Calculated properties

r2SCAN predicts that a free-standing 0.87 nm diameter [100] nanowire of Au (space group Fm-3m) (14 atoms per repeat, 300 K, current along the wire, by projection on atomic spheres) (remark: partly reconstructed from the ideal cut) has a G_undercoordinated/G_total (ballistic) of 84.0 %.

r2SCAN gives a free-standing (0001) slab, 1.11 nm thick, of MoP (space group P-6m2) (7 atomic layers thick, Mo-terminated top and bottom, top side covered with 5.5 ordered N adatoms per nm², current in the [11-20] direction at 300 K, site-projected within atomic spheres) a ballistic conductance fraction on the N adatoms of 1.1 %, a fraction of the ballistic conductance carried by layer 1 from the top (Mo) of 20.7 %, a fraction of the ballistic conductance carried by layer 2 from the top (P) of 1.5 %, a fraction of the ballistic conductance carried by layer 3 from the top (Mo) of 21.1 %, a fraction of the ballistic conductance carried by layer 4 from the top (P) of 1.5 % and a fraction of the ballistic conductance carried by layer 5 from the top (Mo) of 24.8 %.

r2SCAN gives a free-standing (111) slab, 0.46 nm thick, of W (space group Im-3m) (5 ML, T = 300 K, I ∥ [10-1], atomic-sphere projection) (remark: very sensitive to the Fermi level) a fraction of the ballistic conductance carried by layer 1 from the top of 26.0 %, a fraction of the ballistic conductance carried by layer 2 from the top of 15.1 % and a fraction of the ballistic conductance carried by layer 3 from the top of 17.7 %.

r2SCAN gives a free-standing 1.73 nm thick (100) film of Mo (space group Im-3m) (11 atomic layers, 300 K, current along [001], by projection on atomic spheres) a fraction of the ballistic conductance carried by layer 1 from the top of 20.7 %, a fraction of the ballistic conductance carried by layer 2 from the top of 4.7 %, a fraction of the ballistic conductance carried by layer 3 from the top of 8.9 %, a fraction of the ballistic conductance carried by layer 4 from the top of 5.2 %, a fraction of the ballistic conductance carried by layer 5 from the top of 7.9 % and a fraction of the ballistic conductance carried by layer 6 from the top of 5.2 %.

PBEsol predicts that a freestanding [110]-oriented nanowire, 1.72 nm in diameter, of Pt (space group Fm-3m) (resolved by projection on spheres around the atoms, axial current, 300 K, 43 atoms in the 1D unit cell) (remark: the k-mesh may miscount a channel) has a G_undercoordinated/G_total (ballistic) of 40.0 %.

r2SCAN predicts that a free-standing (111) slab, 3.07 nm thick, of CoSi2 (space group Fm-3m) (30 atomic layers thick, terminated on each side by Si 0.77 Å above the next Co plane before relaxation, ordered top-side N adsorption at 8.2×10¹⁴ atoms/cm², [10-1] transport at 300 K, resolved by projection onto atom-centered spheres) (remark: the adsorbed layer is unstable against desorbing as molecules) has a fraction of the ballistic conductance carried by layer 12 from the top (Si) of 1.0 %, a fraction of the ballistic conductance carried by layer 13 from the top (Si) of 1.0 %, a fraction of the ballistic conductance carried by layer 14 from the top (Co) of 7.8 %, a fraction of the ballistic conductance carried by layer 15 from the top (Si) of 1.0 %, a fraction of the ballistic conductance carried by layer 16 from the top (Si) of 1.0 % and a fraction of the ballistic conductance carried by layer 17 from the top (Co) of 7.2 %.

r2SCAN predicts that a free-standing 0.99 nm thick (110) film of CuAl2 (space group I4/mcm) (9 atomic layers, both faces Al-terminated and cut 1.35 Å above the next Al layer, with 4.9 F atoms/nm² adsorbed in an ordered layer on the top face, 300 K, current along [001], by projection on atomic spheres) has a ballistic conductance fraction on the F adatoms of 1.4 %, a fraction of the ballistic conductance carried by layer 1 from the top (Al) of 6.9 %, a fraction of the ballistic conductance carried by layer 2 from the top (Al) of 4.3 %, a fraction of the ballistic conductance carried by layer 3 from the top (Cu) of 22.9 %, a fraction of the ballistic conductance carried by layer 4 from the top (Al) of 5.5 % and a fraction of the ballistic conductance carried by layer 5 from the top (Al) of 10.0 %.

r2SCAN predicts that a free-standing (100) slab, 0.66 nm thick, of CoSi (space group P2_13) (12 atomic layers, both faces Co/Si-terminated and cut 0.87 Å above the next Co/Si layer, with 5.2 O atoms/nm² adsorbed in an ordered layer on the top face, 300 K, current along the less conductive in-plane <100> axis, by projection on atomic spheres) (remark: magnetic here, unlike the bulk, perhaps spuriously) has a ballistic conductance fraction on the O adatoms of 2.4 %, a fraction of the ballistic conductance carried by layer 1 from the top (Co) of 9.4 %, a fraction of the ballistic conductance carried by layer 2 from the top (Si) of 1.5 %, a fraction of the ballistic conductance carried by layer 3 from the top (Si) of 1.3 %, a fraction of the ballistic conductance carried by layer 4 from the top (Co) of 16.9 % and a fraction of the ballistic conductance carried by layer 5 from the top (Co) of 11.9 %.

r2SCAN gives a freestanding [100]-oriented nanowire, 2.14 nm in diameter, of NiAl (space group Pm-3m) (88 atoms/cell, cell formula Al44Ni44, 300 K, I ∥ wire axis, site-projected within atomic spheres) (remark: the k-mesh may miscount a channel) a G_undercoordinated/G_total (ballistic) of 47.0 %.

r2SCAN predicts that a free-standing 1.47 nm diameter [100] nanowire of RuAl (space group Pm-3m) (38 atoms per repeat, as Al19Ru19, 300 K, current along the wire, by projection on atomic spheres) (remark: magnetic here, unlike the bulk, perhaps spuriously; functionals differ widely on its moments; the k-mesh may miscount a channel) has a G_undercoordinated/G_total (ballistic) of 56.0 %.

r2SCAN gives a free-standing (11-20) slab, 1.78 nm thick, of Os (space group P6_3/mmc) (13 ML, T = 300 K, I ∥ [0001], atomic-sphere projection) (remark: the relaxation wasn't fully converged; magnetic here, unlike the bulk, perhaps spuriously; functionals differ widely on its moments) a fraction of the ballistic conductance carried by layer 1 from the top of 10.8 %, a fraction of the ballistic conductance carried by layer 2 from the top of 7.5 %, a fraction of the ballistic conductance carried by layer 3 from the top of 7.3 %, a fraction of the ballistic conductance carried by layer 4 from the top of 7.2 %, a fraction of the ballistic conductance carried by layer 5 from the top of 7.0 % and a fraction of the ballistic conductance carried by layer 6 from the top of 6.9 %.

r2SCAN gives a free-standing (110) slab, 1.03 nm thick, of PtAl (space group P2_13) (N = 18 atomic layers, both surfaces ending in Al, truncated 0.65 Å above the next Al/Pt plane, T = 300 K, J ∥ [001], atomic-sphere-projected weights) a fraction of the ballistic conductance carried by layer 1 from the top (Al) of 2.3 %, a layer-resolved ballistic conductance fraction (layer 2 from the top, mixed Al–Pt plane) of 10.2 %, a fraction of the ballistic conductance carried by layer 3 from the top (Pt) of 8.8 %, a fraction of the ballistic conductance carried by layer 4 from the top (Pt) of 6.4 %, a layer-resolved ballistic conductance fraction (layer 5 from the top, mixed Al–Pt plane) of 8.0 % and a fraction of the ballistic conductance carried by layer 6 from the top (Al) of 1.1 %.

r2SCAN predicts that a free-standing (111) slab, 3.06 nm thick, of TiN (space group Fm-3m) (25 atomic planes, both outermost planes Ti, [10-1] transport at 300 K, from projections onto atom-centered spheres) (remark: magnetic here, unlike the bulk, perhaps spuriously) has a fraction of the ballistic conductance carried by layer 7 from the top (Ti) of 6.6 %, a fraction of the ballistic conductance carried by layer 8 from the top (N) of 1.0 %, a fraction of the ballistic conductance carried by layer 9 from the top (Ti) of 8.0 %, a fraction of the ballistic conductance carried by layer 10 from the top (N) of 0.9 %, a fraction of the ballistic conductance carried by layer 11 from the top (Ti) of 7.1 % and a fraction of the ballistic conductance carried by layer 12 from the top (N) of 1.0 %.

r2SCAN predicts that a free-standing (112) slab, 1.8 nm thick, of TaAs (space group I4_1md) (16 at. layers, dissimilar faces, top Ta-term., T = 300 K, I ∥ [1-10], atomic-sphere-projected) (remark: magnetic here, unlike the bulk, perhaps spuriously; functionals differ widely on its moments; very sensitive to the Fermi level) has a fraction of the ballistic conductance carried by layer 1 from the top (Ta) of 30.7 %, a fraction of the ballistic conductance carried by layer 2 from the top (As) of 2.8 %, a fraction of the ballistic conductance carried by layer 3 from the top (Ta) of 13.1 %, a fraction of the ballistic conductance carried by layer 4 from the top (As) of 2.1 %, a fraction of the ballistic conductance carried by layer 5 from the top (Ta) of 8.5 % and a fraction of the ballistic conductance carried by layer 6 from the top (As) of 1.3 %.

r2SCAN predicts that a free-standing 4.04 nm thick (111) film of NiSi2 (space group Fm-3m) (39 atomic layers, both faces Si-terminated and cut 0.78 Å above the next Ni layer, 300 K, current along [10-1], by projection on atomic spheres) has a fraction of the ballistic conductance carried by layer 1 from the top (Si) of 2.2 %, a fraction of the ballistic conductance carried by layer 2 from the top (Ni) of 5.3 %, a fraction of the ballistic conductance carried by layer 3 from the top (Si) of 0.9 %, a fraction of the ballistic conductance carried by layer 4 from the top (Si) of 1.1 %, a fraction of the ballistic conductance carried by layer 5 from the top (Ni) of 4.4 % and a fraction of the ballistic conductance carried by layer 6 from the top (Si) of 1.4 %.

r2SCAN predicts that a free-standing 0.39 nm thick (001) film of WSi2 (space group I4/mmm) (3 atomic layers, both faces Si-terminated and cut 1.29 Å above the next W layer, 300 K, current along [010], by projection on atomic spheres) (remark: a lower magnetic state may have been missed) has a fraction of the ballistic conductance carried by layer 1 from the top (Si) of 15.1 % and a fraction of the ballistic conductance carried by layer 2 from the top (W) of 69.8 %.

r2SCAN gives a free-standing 0.62 nm thick (111) film of Cu (space group Fm-3m) (3 atomic layers, 300 K, current along [10-1], by projection on atomic spheres) a fraction of the ballistic conductance carried by layer 1 from the top of 34.9 % and a fraction of the ballistic conductance carried by layer 2 from the top of 30.1 %.

r2SCAN gives a free-standing (101) slab, 0.59 nm thick, of MoSi2 (space group I4/mmm) (6 atomic layers thick, terminated on each side by Si 0.99 Å above the next Mo plane before relaxation, ordered top-side H adsorption at 7.4×10¹⁴ atoms/cm², [010] transport at 300 K, resolved by projection onto atom-centered spheres) a ballistic conductance fraction on the H adatoms of 0.2 %, a fraction of the ballistic conductance carried by layer 1 from the top (Si) of 2.0 %, a fraction of the ballistic conductance carried by layer 2 from the top (Mo) of 31.7 %, a fraction of the ballistic conductance carried by layer 3 from the top (Si) of 2.5 %, a fraction of the ballistic conductance carried by layer 4 from the top (Si) of 2.7 % and a fraction of the ballistic conductance carried by layer 5 from the top (Mo) of 50.7 %.

r2SCAN predicts that a free-standing (110) slab, 1.35 nm thick, of Rh (space group Fm-3m) (10 ML, T = 300 K, I ∥ [1-10], atomic-sphere projection) (remark: magnetic here, unlike the bulk, perhaps spuriously; functionals differ widely on its moments) has a fraction of the ballistic conductance carried by layer 1 from the top of 10.3 %, a fraction of the ballistic conductance carried by layer 2 from the top of 9.9 %, a fraction of the ballistic conductance carried by layer 3 from the top of 9.3 %, a fraction of the ballistic conductance carried by layer 4 from the top of 11.1 % and a fraction of the ballistic conductance carried by layer 5 from the top of 9.3 %.

r2SCAN gives a free-standing (001) slab, 0.64 nm thick, of RhSi (space group Pnma) (8 atomic layers, Si termination top and bottom, bulk-truncated d_12(Si–Rh) = 0.93 Å, 300 K, I ∥ [010], site-projected within atomic spheres) a fraction of the ballistic conductance carried by layer 1 from the top (Si) of 7.4 %, a fraction of the ballistic conductance carried by layer 2 from the top (Rh) of 21.0 %, a fraction of the ballistic conductance carried by layer 3 from the top (Rh) of 17.5 % and a fraction of the ballistic conductance carried by layer 4 from the top (Si) of 4.1 %.

r2SCAN gives a free-standing (0001) slab, 1.88 nm thick, of TaN (space group P-6m2) (13 atomic planes, both outermost planes Ta, [11-20] transport at 300 K, from projections onto atom-centered spheres) (remark: magnetic here, unlike the bulk, perhaps spuriously; functionals differ widely on its moments; another spin state competes) a fraction of the ballistic conductance carried by layer 1 from the top (Ta) of 41.1 %, a fraction of the ballistic conductance carried by layer 2 from the top (N) of 1.3 %, a fraction of the ballistic conductance carried by layer 3 from the top (Ta) of 4.1 %, a fraction of the ballistic conductance carried by layer 4 from the top (N) of 0.2 %, a fraction of the ballistic conductance carried by layer 5 from the top (Ta) of 2.2 % and a fraction of the ballistic conductance carried by layer 6 from the top (N) of 0.2 %.

r2SCAN gives a free-standing 0.92 nm diameter [100] nanowire of Al3Sc (space group Pm-3m) (16 atoms per repeat, as Al12Sc4, 300 K, current along the wire, by projection on atomic spheres) (remark: very sensitive to the Fermi level) a G_undercoordinated/G_total (ballistic) of 97.0 %.

r2SCAN gives a free-standing (001) slab, 3.06 nm thick, of NiSi (space group Pnma) (44 atomic layers, Si termination top and bottom, bulk-truncated d_12(Si–Ni) = 0.59 Å, 300 K, I ∥ [010], site-projected within atomic spheres) (remark: a slightly lower magnetic state may exist) a fraction of the ballistic conductance carried by layer 19 from the top (Ni) of 3.3 %, a fraction of the ballistic conductance carried by layer 20 from the top (Si) of 0.9 %, a fraction of the ballistic conductance carried by layer 21 from the top (Si) of 0.9 % and a fraction of the ballistic conductance carried by layer 22 from the top (Ni) of 3.4 %.

r2SCAN predicts that a free-standing (0001) slab, 2.99 nm thick, of Ru (space group P6_3/mmc) (14 ML, T = 300 K, I ∥ [11-20], atomic-sphere projection) has a fraction of the ballistic conductance carried by layer 7 from the top of 7.2 %.